A Zn atom (neighbours O at 1.91, 1.98, 2.08 and 2.24 Å; H at 1.79 Å; nearest metal In at 3.08 Å; 1.79 Å from the defect) at interstitial H (charge -1; as H on metal; nearest metals Zn at 1.8 Å, In at 2.0 Å, Ga at 2.8 Å, Ga at 3.1 Å and In at 3.2 Å) in InGaZnO4 in the amorphous phase was studied in r²SCAN ΔSCF (remark: not checked against measurements; a learned potential made the glass; usually not the lowest form at this charge; without the cell's charged background, about 0.2 eV higher per unit of positive charge), where its XPS chemical shift ΔEb of the Zn 2p level relative to its mean in the defect-free film equals -0.27 eV.